DFT results

formula & space group & functional & magnetic moment [μB per atom] & lab value \\
\hline
Li₂PbF₆ & P3̄1m, No. 162 & r2SCAN & 0.00 & - \\
NbP & I4₁md, No. 109 & r2SCAN & 0.00 & - \\
Rb₂MnF₅ & P4/mmm, No. 123 & r²SCAN+U & 0.00 & - \\
Cu₃NbO₄ & I4̄2m, No. 121 & r2SCAN & 0.00 & - \\
CaAl₂O₄ & C222₁, No. 20 & r2SCAN & 0.00 & - \\
rhombohedral Th2Fe7 & R-3m & r2SCAN & 1.73 & Th2Fe7 (Ce2Ni7 type, P63/mmc): saturation moment per atom = 1.07 μB (0 K) \\
Pt₂S₃ & R3̄m, No. 166 & optB86b-vdW & 0.00 & - \\
Sc₂IrO₆ & P4₂/mnm, No. 136 & r2SCAN & 0.00 & - \\
CuCd₂AlSe₄ & I4̄2m, No. 121 & r2SCAN & 0.00 & - \\
AlVO₃ & P1̄, No. 2 & r²SCAN+U & 0.00 & - \\
PdAg₄Au₇ & P1̄, No. 2 & r2SCAN & 0.00 & - \\
Cs₂Ni₃S₄ & Fmmm, No. 69 & r2SCAN & 0.00 & - \\